Crystal	Symmetry	Method	Energy of mixing from MgGa2GeN4 and MgAl2GeN4 in the Amm2 structure [meV/atom]
MgAlGaGeN4	No. 46	PET-OMAD-S (machine-learned potential)	-0.531